First-principles data

RPBE ΔSCF on r2SCAN+rVV10 geometries predicts that a surface Ir atom (bonded to 9 Ir, and to Cl of the adsorbate; 1.2 Å below the adsorbate-free surface's top heavy atom; one of 3 alike) beside reacted Cl2 (split into 2 × Cl (on Ir)) on Ir(111)-(2×2)-O (θ = 1/4, fcc sites) (coverage 0.98 per nm²) (remark: other products may be lower) has an Ir 4f7/2 core-level binding energy relative to EF (calibrated against one experimental peak) of 60.63 eV and an Ir 4f7/2 binding energy shift relative to the substrate peak of -0.17 eV.